Computed values

saddle point for the gas-phase WOCl4 + In(CH3)3 → WO(CH3)Cl3 + In(CH3)2Cl ligand-exchange reaction, singlet path, step 2 of 2 by ωB97X-D3(BJ) -> In-Cl distance (bond that the reaction forms) 2.41 Å, In-Cl Mayer bond order (bond that the reaction forms) 0.71